Computed values

| compound | symmetry | system | method | result |
|---|---|---|---|---|
| NbMoSi | Pnma | (001) surface, 12.0 Å film | vdW-DF-cx | electronic DOS in a window of about ±0.2 eV centered on the Fermi energy 0.833 states/eV per atom |
| Al5PAs2Sb2 | R3m | neutral Cu at an interstitial site, calculated in a cell of 40 atoms | r2SCAN meta-GGA | maximum change in position of a host atom 0.255 angstrom |